Calculated properties

r²SCAN+rVV10 gives brannerite-type MgV2O6(0 0 1) an ionization potential of 7.38 eV.

r²SCAN+rVV10 gives rhombohedral SiAs2Se4(0001) in R-3m an ionization potential of 4.90 eV.

r2SCAN predicts that orthorhombic Cd2GeP4(0 0 1) in Pnma has an ionization potential of 5.05 eV.

r2SCAN predicts that monoclinic Ba2Y2O5(1 0 0) in C2/m has an ionization potential of 3.50 eV.

r2SCAN gives tetragonal Mg4ZnO5(3 1 0) in I4/m an ionization potential of 4.94 eV.

r2SCAN gives the (001) surface of RbPrTe4 in P4/nbm (remark: 4f levels left out) an ionization potential of 1.59 eV.

r2SCAN predicts that monoclinic BaP2(0 1 0) in P21/c has an ionization potential of 2.66 eV.

r2SCAN gives triclinic Li6Nb2O7(0 0 1) in P-1 an ionization potential of 1.64 eV.

r²SCAN+rVV10 gives ilmenite-type CdGeO3(0001) an ionization potential of 5.86 eV.

r2SCAN predicts that tetragonal KYCu2O4(0 0 1) in P4/mmm has an ionization potential of 1.23 eV.

r2SCAN predicts that trigonal K4Zr5O12(10-11) in P-3m1 has an ionization potential of 4.34 eV.

r2SCAN predicts that double perovskite Ba2CoWO6(1 1 1) has an ionization potential of 3.55 eV.

r2SCAN predicts that cubic CuAl2O4(3 1 1) in Fd-3m has an ionization potential of 5.38 eV.

r2SCAN predicts that orthorhombic NaGe2N3(1 1 0) in Cmc21 has an ionization potential of 4.82 eV.

r²SCAN+rVV10 predicts that orthorhombic Li2MgSnS4(0 1 0) in Pmn21 has an ionization potential of 6.39 eV.

r2SCAN gives the (100) surface of CdSe in Fm-3m an ionization potential of 5.64 eV. Measurements on CdSe (wurtzite, P63mc) find an ionisation energy of 6.5 eV.